DFT results

The 119Sn Mössbauer spectrum of Fe₂MnSn (space group I4mm) was studied in r²SCAN, where its isomer shift at Sn nuclei (CaSnO₃ or SnO₂ standard) equals 1.36 mm/s, its quadrupole splitting ΔE_Q of Sn equals -0.30 mm/s, its principal EFG component V_zz at the Sn site equals 3.58 ×10²¹ V/m² and its EFG asymmetry parameter η at the Sn site equals 0.00. Within r2SCAN+rVV10, La₆EuOsBr₁₂ (space group P1̄) is found to have an enthalpy of formation of -2.0 eV atom⁻¹. Sr₂Au₄In₃Ga (space group P4̄m2) was studied in r²SCAN, where its unscreened Drude plasma frequency ħω_p equals 5.01 eV, its lowest unscreened intraband plasma energy over electric-field directions equals 3.38 eV, its first (lowest) plasmon energy equals 10.78 eV, its LSPR quality factor −ε′/ε″ (λ = 633 nm) equals 1.0, its solar energy absorption of an opaque layer equals 29 % and its T_lum (film thickness 10 nm) equals 31 %. Within r2SCAN+rVV10, Cu2HgI3Br (space group Cm) is found to have a principal EFG component V_zz at the Cu site of 0.41 ×10²¹ V/m², an EFG asymmetry parameter η at the Cu site of 0.97, a Cu quadrupolar coupling constant C_Q (absolute value) of 2.19 MHz, a highest nuclear quadrupole resonance frequency of copper of 1.26 MHz, a principal EFG component V_zz at the Br site of -19.4 ×10²¹ V/m² and an EFG asymmetry parameter η at the Br site of 0.49. BaMgRhIn2 (space group P4/mmm) was studied in r²SCAN, where its CIE L* equals 75, its a* value equals -1, its CIELAB b* equals -6 and its chroma (C*_ab) equals 6. Within r2SCAN+U, NiFe₅(PO₄)₆ (space group P1) is found to have an effective mass of holes in a direction inclined at 8° to [101̄] of 11 m_e, a hole effective mass at 8° from the normal to the ac plane of 14 m_e and an effective mass of holes in a direction inclined at 10° to [101] of 25 m_e. Ba4MgIr3O12 (space group R-3m) was studied in r²SCAN, where its average atomic basin volume of barium from Bader analysis equals 22.1 Å^3, its average atomic basin volume of magnesium from Bader analysis equals 4.6 Å^3, its average atomic basin volume of iridium from Bader analysis equals 11.2 Å^3 and its average atomic basin volume of oxygen from Bader analysis equals 12.6 Å^3. Ca₃Cu₆Al₂ (space group Im3̄m) was studied in r²SCAN, where its interband ε_2 at 3 eV equals 8.2 and its interband ε_2 at 5 eV equals 4.5. Ba₂TiTe₄ (space group P2₁/m) was studied in r2SCAN+rVV10, where its volume equals 38 Å3/atom. Within r²SCAN, Ca₃La₃Ni₄ (space group Amm2) is found to have an average atomic basin volume of calcium from Bader analysis of 17.4 Å^3, an average atomic basin volume of lanthanum from Bader analysis of 27.3 Å^3 and an average atomic basin volume of nickel from Bader analysis of 27.4 Å^3. AgCuNpCl₆ (space group P3̄1c) was studied in r2SCAN+U+rVV10, where its Cu–Cl nearest-neighbor distance equals 2.54 angstrom, its Np–Cl nearest-neighbor distance equals 2.62 angstrom and its Ag–Cl nearest-neighbor distance equals 2.70 angstrom. Gd₂P₃N₇ (space group P4̄2₁m) was studied in r²SCAN, where its maximum sphere-projected spin moment equals 6.88 Bohr magnetons, its average spin splitting in the highest 1 eV of occupied states equals 0.024 eV, its average spin splitting in the lowest 1 eV of unoccupied states equals 0.007 eV and its total energy of the lowest non-AM ordering minus that of the lowest AM ordering equals 0.1 meV per magnetic atom. Mn₅SnO₁₂ (space group C2/m) was studied in r2SCAN+U+rVV10, where its conduction-band effective mass equals 1.40 m_e. LaMgIn2 (space group P4/mmm) was studied in r²SCAN, where its La 5d projected DOS at the Fermi level (states/eV per La atom) equals 0.63, its La 4f projected DOS at the Fermi level (states/eV per La atom) equals 0.058, its In 5s projected DOS at the Fermi level (states/eV per In atom) equals 0.028 and its In 5p projected DOS at the Fermi level (states/eV per In atom) equals 0.28. Within r2SCAN+rVV10, Ag₂HgCl₆ (space group P2₁/c) is found to have a maximum sphere-projected spin moment of 0.20 Bohr magnetons. Within r²SCAN, FeIr₅ (space group Amm2) is found to have a volume of 14 Å3/atom.